Calculated properties

r²SCAN+rVV10 gives a free-standing (101) film of 6 cation layers cut from tetragonal (P42/nmc) Hf0.5Zr0.5O2 (indexed on a 3.6 × 3.6 × 5.2 Å cell, Hf and Zr in alternate planes, with 2 H2O taken up on each face, doped with 2 Gd for Hf and 1 O vacancy per 45 Å² cell, dopants in the second cation layer at the face with the higher vacuum level before doping) (remark: this method missed its lab check; includes a lasting rearrangement of the host; includes a move of the O vacancy to the surface) an E_seg relative to the slab center (negative favors segregation) of -0.152 eV per Gd.